Computed values

compound  symmetry  system  measured  method  result
LaSeCl  Pmmn  -  -  r2SCAN+D3(BJ)  volume 29.3 Å³ per atom
ZrMn2O6  P-31m  on the lattice of TiMn2O6  -  mTASK  magnetic moment 0.67 μB per atom
Sr2Ag  I4/mmm  -  -  PET-OMAD-S (machine-learned potential)  volume 35.9 Å³ per atom
SrAg2Te2  I4/mmm  -  -  LDA  electron effective mass 0.08 electron masses
Ba2Nb2O7  C2/m  at 16 GPa  -  AM05  volume 13.4 Å³ per atom
NaHf2N3  P-3m1  -  -  HSE06  calculated smallest direct gap 3.728 eV
Sc4Au3In  R-3m  at 4.5 GPa  -  LDA+SOC  calculated band gap 0.00 eV
ScMo5  C2/m  +0.75% biaxial strain in the (001) plane  -  PBEsol  lowest optical phonon at the zone centre (negative if imaginary) 145.2 cm⁻¹
LuScTi4Co6  I4/mmm  at 7.5 GPa  -  vdW-DF  density of states within about 0.4 eV of the Fermi level 0.976 states/eV per atom; spin polarisation near the Fermi level 4.19 %; largest spin moment on one atom 0.455 μB
nickel (Ni)  Pm-3n  -  Ni (fcc, Fm-3m): saturation moment per atom = 0.6 μB  r2SCAN  magnetic moment 0.69 μB per atom
ordered Cd0.75Zn0.25Te  Amm2  -1.5% uniaxial strain along [100]  -  HSE06  lattice constant a 4.492 Å; lattice constant b 9.139 Å; lattice constant c 13.06 Å; density 5.657 g/cm³; mean distance to the nearest neighbour 2.752 Å; shortest distance from Te to its first shell of neighbours 2.692 Å
ordered Ga0.5Al0.5BN2  R3m  -1% biaxial strain in the (0001) plane  -  r2SCAN  lattice constant a 2.839 Å; lattice constant c 28.39 Å; density 4.385 g/cm³; mean distance to the nearest neighbour 1.659 Å; shortest distance from Ga to its first shell of neighbours 1.852 Å; longest distance from Ga to its first shell of neighbours 1.934 Å